Computed values

Pt(CH3)Cp adsorbed on Si-terminated PtSi(011) (axes b < a < c) by rev-vdW-DF2 (remark: the surface itself rearranges) -> shortest Pt-Si distance (adsorbate Pt, surface Si) 2.35 Å, minimum Pt(ads)-Pt(surf) bond distance 2.75 Å, shortest C-Si distance (adsorbate C, surface Si) 1.94 Å, d_max(Pt-C) within the adsorbate 2.16 Å, d_max(C-C) within the adsorbate 1.56 Å